Formula; Space group; System; experiment; Method; Remark; Calculated energy band gap [eV]
Y2PbSnO6; R-3; on the lattice of La2PbSnO6; -; HSEsol; -; 3.98
Si2C3; I-4m2; -; -; GFN1-xTB (tight binding); -; 1.77
LiAgO; P-42m; -; -; DFT (LDA); -; 0.77
RbPt2S3; R-3m; -; -; DFT-PBEsol; -; 1.22
scheelite-type HfGeO4; -; -; -; PBE0@PBE; -; 6.70
Zr2TiSnTe8; P2/m; under uniaxial strain of +1% in the [100] direction; -; DFT (LDA); -; 0.00
NiCo5Pd2; P3m1; (0001) in-plane biaxial strain of +3%, no out-of-plane cell relaxation; -; DFT-PBE; -; 0.00
hexagonal Y2O3; P-3m1; -; Y2O3 (Ia-3): band gap 5.6 eV (approximate); WC; -; 4.14
NaCrP2S7; C2; biaxial ε_∥ = -1.2%, (001) plane; -; DFT-PBE; doubtful; 1.21
Sn3Si5; P-43m; at 2 GPa; -; hybrid DFT (HSE06); -; 1.09
PbSrZr2O6; P4/mmm; -; -; HSE06@PBE; -; 4.47
CdHg5S6; Pm; biaxial ε_∥ = -2.25%, (001) plane; -; PBE0; -; 1.21
AlOCl; Pmmn; -; -; DFT (LDA); -; 5.47
Zr2PbSiO8; I-4m2; under uniaxial strain of +1.6% in the [001] direction; -; DFT-PBE; -; 2.10
SnSi3; P-4m2; shear strain of +3.6% between the [100] and [001] directions; -; optB88-vdW; -; 0.39
NaLiO; P6_3/mmc; -; -; HSEsol; -; 5.06
GeSi5N8; I-4; -1% biaxial strain in the (110) plane; -; DFT-PBEsol; -; 3.58
GeSi4; C2/m; -; Si0.8Ge0.2 (alloy, amorphous): optical gap 1.62 eV (film, hydrogenated (a-Si1-xGex:H), glow discharge); HSE06@PBE; -; 1.08
CdZnTe2; P-4m2; -; -; SCAN; -; 1.16
Cu4SiCO6; C2; pressure: 4 GPa; -; HSE03; -; 2.75
Ga3AlAs4; Pc; -; Ga0.75Al0.25As (alloy, F-43m): band gap 1.81 eV (film, 300 K, direct, reflectivity); MS2; -; 1.14
ZnSiN2; P21/c; -1.5% biaxial strain in the (001) plane; -; rSCAN; -; 3.56
SnC; R3m; -; -; optB86b-vdW; -; 0.66
PtMg2; Fm-3m; -; -; WC; -; 0.00